Relaxed structures from a DFT study of one Na atom on free-standing pristine graphene, at 2% biaxial tension

They can include metastable forms and reference structures, such as a clean host or a free molecule. Learned potentials proposed many of the starting structures, and made any amorphous part.

A slab (C72Na), relaxed in r2SCAN+rVV10:
73
Lattice="15.0231 0 0 -7.5115 13.0104 0 0 0 14" pbc="T T F"
C 1.258 0.727 5.901
C 3.76 0.724 5.915
C 6.26 0.723 5.917
C 8.761 0.723 5.917
C 11.262 0.724 5.914
C 13.764 0.727 5.901
C 2.509 1.45 5.913
C 5.009 1.446 5.917
C 7.51 1.446 5.917
C 10.011 1.446 5.916
C 12.511 1.45 5.912
C -0.002 1.453 5.901
C -0.001 2.9 5.912
C 2.506 2.896 5.915
C 5.008 2.893 5.917
C 7.511 2.892 5.917
C 10.013 2.892 5.916
C 12.515 2.895 5.913
C -1.255 3.619 5.914
C 1.252 3.618 5.914
C 3.756 3.616 5.917
C 6.258 3.614 5.917
C 8.761 3.614 5.916
C 11.263 3.616 5.915
C -1.254 5.063 5.916
C 1.251 5.063 5.916
C 3.755 5.061 5.917
C 6.259 5.06 5.917
C 8.762 5.06 5.916
C 11.266 5.061 5.916
C -2.507 5.783 5.916
C -0.002 5.784 5.916
C 2.503 5.784 5.917
C 5.006 5.782 5.917
C 7.51 5.782 5.916
C 10.013 5.782 5.916
C -2.504 7.228 5.916
C -0.001 7.229 5.917
C 2.502 7.229 5.917
C 5.006 7.227 5.917
C 7.511 7.227 5.916
C 10.015 7.227 5.916
C -3.757 7.949 5.916
C 3.753 7.949 5.917
C 6.257 7.948 5.916
C 8.762 7.948 5.915
C -1.254 7.951 5.916
C 1.25 7.951 5.917
C -3.755 9.395 5.916
C -1.252 9.396 5.917
C 1.25 9.396 5.917
C 3.752 9.395 5.916
C 6.257 9.392 5.914
C 8.764 9.392 5.914
C -5.007 10.115 5.914
C -2.504 10.118 5.917
C -0.002 10.119 5.917
C 2.501 10.118 5.917
C 5.003 10.115 5.914
C 7.51 10.111 5.912
C -5.002 11.561 5.912
C -2.502 11.564 5.917
C -0.001 11.565 5.917
C 2.5 11.564 5.916
C 5 11.561 5.912
C 7.511 11.558 5.901
C -6.255 12.284 5.901
C -3.753 12.287 5.915
C -1.252 12.288 5.917
C 1.249 12.288 5.917
C 3.749 12.287 5.914
C 6.251 12.284 5.901
Na 15.02 0 8.099

A slab (C72Na), relaxed in r2SCAN+rVV10:
73
Lattice="15.0231 0 0 -7.5115 13.0104 0 0 0 14" pbc="T T F"
C 1.242 0.7 5.904
C 3.753 0.704 5.915
C 6.253 0.707 5.914
C 8.754 0.708 5.911
C 11.255 0.707 5.911
C 13.755 0.704 5.912
C -0.017 1.427 5.902
C 2.5 1.427 5.905
C 5.002 1.43 5.915
C 7.503 1.431 5.912
C 10.004 1.431 5.91
C 12.504 1.43 5.911
C -0.016 2.88 5.901
C 2.501 2.88 5.903
C 5.003 2.877 5.913
C 7.503 2.876 5.911
C 10.004 2.876 5.909
C 12.505 2.877 5.909
C -1.269 3.603 5.909
C 1.242 3.607 5.902
C 3.753 3.603 5.912
C 6.252 3.6 5.912
C 8.753 3.6 5.909
C 11.254 3.6 5.909
C -1.264 5.048 5.909
C 3.749 5.049 5.912
C 6.251 5.046 5.911
C 8.754 5.045 5.908
C 11.256 5.045 5.908
C 1.242 5.053 5.91
C -2.516 5.77 5.909
C -0.012 5.772 5.91
C 2.496 5.772 5.911
C 5 5.77 5.912
C 7.502 5.768 5.909
C 10.005 5.768 5.908
C -2.514 7.215 5.91
C -0.01 7.216 5.911
C 2.495 7.216 5.912
C 4.998 7.214 5.911
C 7.502 7.213 5.91
C 10.006 7.213 5.909
C -3.766 7.936 5.911
C -1.263 7.937 5.911
C 1.242 7.938 5.911
C 3.747 7.937 5.912
C 6.25 7.936 5.911
C 8.753 7.935 5.911
C -3.765 9.38 5.913
C -1.261 9.382 5.912
C 1.242 9.382 5.911
C 3.746 9.382 5.912
C 6.249 9.38 5.913
C 8.754 9.38 5.913
C -5.017 10.102 5.915
C -2.513 10.103 5.914
C -0.01 10.105 5.912
C 2.494 10.105 5.911
C 4.997 10.103 5.913
C 7.501 10.102 5.914
C -5.016 11.545 5.916
C -2.511 11.548 5.916
C -0.009 11.55 5.913
C 2.494 11.549 5.912
C 4.996 11.548 5.913
C 7.5 11.545 5.915
C -6.27 12.265 5.915
C -3.763 12.269 5.916
C -1.26 12.272 5.915
C 1.242 12.273 5.912
C 3.744 12.272 5.912
C 6.247 12.269 5.913
Na 1.237 2.154 8.099
